We ran ωB97X-D3(BJ) on gaseous BMeI⁻ (singlet, anion of: iodo(methyl)boron) and found that its zero-point energy is 1.014 eV, its lowest harmonic wavenumber is 118 cm-1 and its highest harmonic wavenumber is 3084 cm-1.
When missing O atom with F added, near the boundary of amorphous HfO2 on amorphous In2O3 (2.4 Å from interface 1 on the amorphous In2O3 side) is calculated with r²SCAN (remark: one site in one model; a lower structure may be missing; not checked against measurements), the binding energy (positive if bound) relative to a free F atom (Fermi level at the VBM of amorphous In2O3) is 3.57 eV, the binding energy (positive if bound) relative to a free F atom (Fermi level at mid-gap of amorphous In2O3) is 4.14 eV and the binding energy (positive if bound) relative to a free F atom (Fermi level at the CBM of amorphous In2O3) is 4.70 eV.
We ran r2SCAN+rVV10 on rev-vdW-DF2 geometries on an ordered monolayer of the thiol C8H18S (R-SH → RS* + ½ H2, R = octyl) on pristine Rh(111) (grafting density 4.6 molecules/nm², 2 per simulation cell) (remark: this kind of calculation missed its lab check; such changes were mostly too negative) and found that its change in work function on coating is -1.66 eV.
When V_Si in tetragonal Ta2Si (ditantalum silicide) [I4/mcm, No. 140] is calculated with RPBE (remark: the same calculation in r2SCAN missed its lab check on diffusion in compounds; a lower path may exist), the migration barrier (in the basal plane) is 6.44 eV and the activation energy of diffusion, formation plus migration (in the basal plane, stoichiometric crystal at 300 °C) is 8.85 eV.
When the elementary step *HBr → *Br + *H on Mo(321) is calculated with rev-vdW-DF2 (remark: the saddle is mainly another motion than the bond's breaking), the Br-H distance in the transition state (breaking bond) is 1.46 Å, the magnitude of the transition state's imaginary frequency (rigid slab) is 309 cm-1, the net Bader charge on the adsorbate in the transition state is 0.00 e and the zero-point correction to the forward barrier is -0.02 eV.
When P-4m2 Si3Ge with 2.5×10²⁰ Ga atoms/cm³ occupying 2.08% of the Ge positions (atomically ordered alloy, neutral dopants on a regular lattice, r2SCAN cell of the dopant-free crystal) is calculated with r²SCAN (remark: the same calculation in HSE06 missed its lab check), the change from spin-orbit coupling in the optical effective mass (undoped host with as many holes in rigid bands) is 11 %.
We ran r2SCAN with semicore states on a Ga atom (bonded to 5 O at 1.87 to 2.00 Å) in gallium zinc oxide (amorphous, 1 Ga per 1 Zn) (quenched, defect-free, sample ID 2) (remark: such values missed their lab check; a learned potential made the glass) and found that its quadrupole coupling C_Q of ⁷¹Ga is 19.9 MHz.
When the Σ13 (431)[-111] symmetric tilt grain boundary in CsCl-type RhAl is calculated with r²SCAN, the radius of the largest interstitial hole, to the nearest nucleus is 2.02 Å.
We ran scalar-relativistic MP2 on the Mg–Pd pair (neutral atoms, isolated) (zero of energy at infinitely separated atoms, lowest electronic state obtained) (remark: not checked against measurements) and found that its interaction energy (0.5 Å apart) is 1064.0 eV, its interaction energy (0.7 Å apart) is 363.5 eV, its interaction energy (0.8 Å apart) is 228.2 eV, its interaction energy (0.9 Å apart) is 146.2 eV, its interaction energy (1 Å apart) is 93.70 eV and its interaction energy (1.1 Å apart) is 58.99 eV.
When vacancy-assisted silver migration in hexagonal Ti2AlC [P63/mmc, No. 194] (replacing aluminum, with an aluminum-site vacancy as its partner) is calculated with PBEsol on r2SCAN geometries (remark: not checked against measurements), the solute-vacancy binding energy (positive if they attract) is 0.15 eV.
When the etch step F2(g) → F (on a further Si and a further Si) + F (on a further Si), with the surface's Si-Si parted (the first reaction of F2 near the Si-Ge back bond of (*Ge)2(*SiH)SiH; Ge in place of two of the site's Si neighbours) on Si(100)-(2×1):H with one H on each dimer atom (lateral cell area of 1.18 nm²) is calculated with r2SCAN+rVV10 (remark: not checked against measurements), the reaction energy (from the separated reactants to the product) is -5.61 eV.
We ran rev-vdW-DF2//r2SCAN+rVV10 on the reaction O-[C3H9Si]* + Ru(EtCp)(dmpd) → O-Ru(EtCp)* + [C3H9Si]dmpd (Ru(EtCp)(dmpd) = (2,4-dimethylpentadienyl)(ethylcyclopentadienyl)ruthenium) at a full inhibitor layer of (dimethylamino)trimethylsilane (bound by SiMe3(NMe2) + H* → SiC3H9* + C2H7N; 2.8 per nm²), less one molecule per cell, on amorphous SiO2 surface with an OH density of 4.1 nm⁻² (lateral cell area: 1.45 nm²) (remark: not checked against measurements; a higher saddle may lie on the way; from a constrained structure, not a true saddle; one patch of a glass that a learned potential made; the slab has a lower form) and found that its transition-state energy (relative to the separated reactants) is 2.17 eV and its activation barrier (from the adsorbed state) is 2.87 eV.